formula  symmetry  case  theory  result
Nd2O2S  P-3m1  (11-20) surface, 3.9 Å film  PBEsol+SOC  surface energy 0.92 J/m2
SrCoGe2  R-3m  (11-20) surface, 8.0 Å film  PBEsol  density of states within about 0.2 eV of the Fermi level 0.859 states/eV per atom